DFT results

## Al2InAsSb2(11-20) slab in P3m1, 8.7 Å film
LDA results
electron affinity χ: 4.05 eV

## BiSb3Se4Te2, neutral Se vacancy defect (Vac_{Se}) (site 1 of 4) in a sheet, 20-atom cell
PBEsol results
ionization energy: 4.85 eV

## HfTe2 in P-3m1, two-dimensional crystal, 5 layers
LDA (VWN) results
N(E) within ~0.2 eV of EF: 0.302 states/eV per atom

## MgGeSi2O6 in R3
MS2 results
CBM effective mass: 1.19 m0

## NiHfSi, (110)-oriented film, about 10 Å thick (on the ordered crystal's own axes), with Sc for the outermost Hf
PBEsol results
N(E) within ~0.2 eV of EF: 0.564 states/eV per atom

## ScGeBiTe4, neutral antisite Bi on the Sc sublattice (Bi_{Sc}) in a sheet, 28-atom cell
LDA results
remark: doubtful
electron affinity χ: 4.88 eV

## filled skutterudite Fe4LaP12, neutral antisite P on the Fe sublattice (P_{Fe}), 34-atom cell
r2SCAN results
remark: doubtful: the average over energy may be far from the value at the Fermi level itself, and can even change the other way
N(E) within ~0.4 eV of EF: 0.132 states/eV per atom

## Hg2GeO4 in Fddd, two-dimensional crystal, 2 layers
PBE+D3(BJ) results
ionization energy: 6.75 eV

## In2NaKTe4 in I422
PBEsol+D3(BJ) results
CBM effective mass: 0.26 m0

## MgSrF4(010) slab in Cmc2_1, 22.1 Å film
PBE results
theoretical band gap: 6.34 eV

## FeCrN2 in P3m1
SevenNet-0 (machine-learned potential) results
remark: doubtful: it relaxed to a cell whose proportions differ from the given one's by over 8%
VRH shear modulus G: 18.89 GPa
E_VRH: 54.07 GPa
elastic tensor component C11: 160.3 GPa
elastic tensor component C12: 119.9 GPa
elastic tensor component C13: 117.6 GPa
elastic tensor component C33: 154.9 GPa

## ZnMgSSe(11-20) slab in P3m1, 6.1 Å film
PBE results
ionization energy: 6.02 eV